* tetragonal ZnNiPt2 (I4/mmm): DFT-r2SCAN formation energy -0.37 eV per atom
* 1T-tantalum carbosulfide (P-3m1): r²SCAN+D3(BJ) formation energy -1.14 eV per atom